DFT results

According to r²SCAN, the H–vacancy complex (Hᵢ–V_O) in antiferrodistortive strontium titanate (charge +1, Cs but nearly C2v symmetry, atom: the defect's H, with 2 Ti and 2 Sr as neighbours) (remark: the perfect host has unstable modes in r2SCAN; the H fills the vacancy) has a largest principal self-force constant with all other atoms frozen of 5.71 eV/Å², a second-largest eigenvalue of the single-atom Hessian (all other atoms frozen) of 2.69 eV/Å², an on-site force constant along the softest direction (all other atoms fixed) of 2.65 eV/Å² and an EZP(H) − EZP(D) in the harmonic approximation of 53 meV. At the r²SCAN level, the O–N complex (O_Se–N_Se) in 2H-tungsten diselenide (2H polytype, at the measured lattice, charge -1, C3v symmetry, atom: the defect's N, with 3 W and 1 O as neighbours) shows a largest principal self-force constant with all other atoms frozen of 20.5 eV/Å², a second-largest eigenvalue of the single-atom Hessian (all other atoms frozen) of 15.4 eV/Å² and an on-site force constant along the softest direction (all other atoms fixed) of 15.2 eV/Å². According to r²SCAN, the Ga–Cl complex (Ga_Si–Cl_C) in 4H-silicon carbide in #186 (4H polytype, charge -1, C1 but nearly Cs symmetry, atom: the defect's Cl, with 3 Si and 1 Ga as neighbours) has a largest principal self-force constant with all other atoms frozen of 13.6 eV/Å², a second-largest eigenvalue of the single-atom Hessian (all other atoms frozen) of 10.9 eV/Å² and an on-site force constant along the softest direction (all other atoms fixed) of 7.32 eV/Å². At the r²SCAN level, the H–N complex (Hᵢ–N_B) in hexagonal boron nitride (at the measured lattice, charge 0, Cs symmetry, atom: the defect's N, with 2 N as neighbours) shows a largest principal self-force constant with all other atoms frozen of 31.7 eV/Å², a second-largest eigenvalue of the single-atom Hessian (all other atoms frozen) of 28.3 eV/Å² and an on-site force constant along the softest direction (all other atoms fixed) of 10.8 eV/Å². At the r²SCAN level, the N–N complex (N_O–N_O) in cubic yttrium oxide in #206 (charge +2, C2 symmetry, atom: the other of the defect's two N, with 1 N and 3 Y as neighbours) shows a largest principal self-force constant with all other atoms frozen of 54.5 eV/Å², a second-largest eigenvalue of the single-atom Hessian (all other atoms frozen) of 7.94 eV/Å² and an on-site force constant along the softest direction (all other atoms fixed) of 2.96 eV/Å². According to r²SCAN, the O–Mg complex (O_P–Mg_Ga) in zinc-blende gallium phosphide in #216 (charge -1, Cs symmetry, atom: the defect's Mg, with 1 O and 3 P as neighbours) has a largest principal self-force constant with all other atoms frozen of 10.2 eV/Å², a second-largest eigenvalue of the single-atom Hessian (all other atoms frozen) of 6.22 eV/Å² and an on-site force constant along the softest direction (all other atoms fixed) of 5.38 eV/Å². At the r²SCAN level, a S dopant on an O site in quartz (silica) in #154 (charge 0, C1 symmetry, atom: the defect's S, with 2 Si as neighbours) shows a largest principal self-force constant with all other atoms frozen of 27.8 eV/Å², a second-largest eigenvalue of the single-atom Hessian (all other atoms frozen) of 16.7 eV/Å² and an on-site force constant along the softest direction (all other atoms fixed) of 3.05 eV/Å². According to r²SCAN, the F–B complex (F_O–B_Be) in wurtzite beryllium oxide in #186 (charge -2, C1 symmetry, atom: the defect's F, with 3 Be as neighbours) has a largest principal self-force constant with all other atoms frozen of 21.7 eV/Å², a second-largest eigenvalue of the single-atom Hessian (all other atoms frozen) of 11.4 eV/Å² and an on-site force constant along the softest direction (all other atoms fixed) of 10.4 eV/Å². At the r²SCAN level, Be on Ga's site next to Ge on Ga's site in β-Ga2O3 in C2/m (charge +1, at a 4-fold site of Ga, C1 symmetry, atom: the defect's Be, with 4 O as neighbours) shows a largest principal self-force constant with all other atoms frozen of 14.7 eV/Å², a second-largest eigenvalue of the single-atom Hessian (all other atoms frozen) of 12.2 eV/Å² and an on-site force constant along the softest direction (all other atoms fixed) of 4.98 eV/Å².